Calculated properties

Heusler AlPd2Ti / DFT-PBEsol / electronic DOS in a window of about ±0.4 eV centered on the Fermi energy 0.759 states/eV per atom